Formula & Space group & Theory & Remark & Formation energy [eV/atom] \\
\hline
Hf3ZrO8 & P2/m & revPBE & doubtful: it includes the strain energy of another functional's geometry & -3.37 \\